Simulation summary

Crystal & Case & Theory & Shortest Al–N bond length [Å] & Length of the longest aluminum–nitrogen bond [Å] & Al–N(ads) bond length [Å] \\
\hline
bare, unpassivated (10$\bar{1}$0) AlN & surface Al atom (bonded to 3 N, and to N of the adsorbate; 0.1 Å below the adsorbate-free surface's top heavy atom; one of 2 alike) beside intact adsorbed N2H4, coverage 1.08 × 10¹⁴ cm⁻² & r²SCAN+rVV10 & 1.79 & 1.89 & 2.08 \\